DFT results

Crystal & Symmetry & System & Functional & Result \\
\hline
(110)-oriented NiAl5 surface & P4/mmm & 9.9 Å thick & HISS & workfunction 4.42 eV \\
TeS2 & C2 & sheet, 2 layers & rev-vdW-DF2 & conduction-band effective mass 0.50 m_e \\